Compound, System, Theory, Remark, Al 2p3/2 XPS binding energy referred to the vacuum level of the surface before adsorption and calibrated to a single measured peak [eV]
hydroxylated (0001) surface of α-Al2O3 with a bridging OH density of 15.3 nm⁻², "surface Al atom (bonded to 5 O; 1.3 Å below the adsorbate-free surface's top heavy atom) beside the adsorbed product of the step OH* + CF3COOH → O2CCF3* + H2O, coverage 0.73 per nm²", PBEsol ΔSCF on r2SCAN+rVV10 geometries, "its lab check passed, but had no case like this; its calibration, in a metal, may not carry over; the product may have lower forms", 77.68